Simulation summary

When the point defect Cd_{Pb}[0] in Zr5CdPb3 (P63/mcm) (36-atom cell) is calculated with r2SCAN meta-GGA, the density of states within about 0.4 eV of the Fermi level is 0.784 states/eV per atom.